Computed values

[r2SCAN] rutile zinc fluoride in P42/mnm, point defect F_i^0, 24-atom supercell: calculated largest energy gap near the Fermi level = 3.362 eV, calculated E_gap (HOMO-LUMO) = 0.908 eV [lab value: undoped ZnF2 (P42/mnm): band gap 7.0 eV]
[optB88-vdW] HgMgSeTe in R3m, In substituting for Hg, 25% In: calculated largest energy gap near the Fermi level = 0.235 eV, calculated E_gap (HOMO-LUMO) = 0.000 eV
[PBE+D3] α-cristobalite SiO2 in P41212, Sb substituting for Si, 12.5% Sb: calculated largest energy gap near the Fermi level = 3.275 eV, calculated E_gap (HOMO-LUMO) = 0.625 eV [lab value: undoped SiO2 (phase not stated): band gap 9.0 eV (indirect)]
[mBJ] Mg6S5Se in P3m1, neutral S interstitial, 36-atom cell: calculated largest energy gap near the Fermi level = 3.529 eV, calculated E_gap (HOMO-LUMO) = 3.529 eV
[PBE0] cotunnite-type barium hydride, point defect La_Ba, 1 out of 8: calculated largest energy gap near the Fermi level = 3.707 eV, calculated E_gap (HOMO-LUMO) = 0.000 eV
[PBEsol] alpha-germanium nitride, point defect O_i^0, 28-atom supercell: calculated largest energy gap near the Fermi level = 2.263 eV, calculated E_gap (HOMO-LUMO) = 2.263 eV
[PBE] KRbSn2O3 in R-3m, point defect V_Rb^0, 28-atom supercell: calculated largest energy gap near the Fermi level = 1.454 eV, calculated E_gap (HOMO-LUMO) = 0.000 eV
[AM05] ordered Ge0.25Si0.75O2 in C2/m: calculated largest energy gap near the Fermi level = 3.348 eV, calculated E_gap (HOMO-LUMO) = 3.348 eV